RPBE run on CsCl-type nickel monoaluminide, (100) surface, slab: large finished: E_ads of CH3 (RPBE) = 0.35 eV
r²SCAN+U+rVV10 run on monoclinic LaCu2O4 in #15, (110) surface (remark: may be polar) finished: surface energy per unit area = 1.57 J/m^2
DFT (r2SCAN) run on tetragonal NaCa14Ru(O2)16 in #139 finished: volumetric mass density = 3.46 g/cc, cohesive energy per atom = 4.50 eV per atom
hybrid DFT (HSE06) run on orthorhombic LaO(O3) in #54 finished: calculated minimum direct energy gap = 2.93 eV
DFT (r2SCAN) run on rhombohedral KInS2 in #166 finished: ΔH_f = -1.14 eV per atom
DFT (r2SCAN) run on triclinic CoSc9Al2Ta3Nb9O48 in #1 finished: mean atomic volume = 11.3 Å³/atom
DFT (r2SCAN) run on orthorhombic RbK2VO4 in #62 finished: net spin moment = 0.00 μB/atom
hybrid DFT (HSE06) run on orthorhombic TiGe2O6 in #31 finished: calculated band gap = 3.36 eV